## gaseous NFCl2, name: dichlorofluoroamine
ωB97M-V//ωB97X-D3(BJ) results
N(2p) character of the attached electron's orbital after anion fragmentation: 73 %
Cl(3p) character of the attached electron's orbital after anion fragmentation: 15 %
F(2p) character of the attached electron's orbital after anion fragmentation: 10 %
RMS radius of the excess-electron orbital in the fragmented anion: 1.2 Å